Calculated properties

PET-OMat, by classical dynamics run on ZnNi2F6 (space group P-31m), element: F, temperature: 800, vacancies: 2 (remark: an upper limit) finished: log₁₀ Dtr of F (or upper bound) at 800 K for a vacancy fraction of 2% on its sublattice (universal-potential MD) = -8.05 cm²/s, base-10 logarithm of the fluorine ion conductivity (or its upper limit) at 800 K with 2% vacancies on the fluorine sublattice from molecular dynamics using a universal machine-learning potential = -2.88 S/cm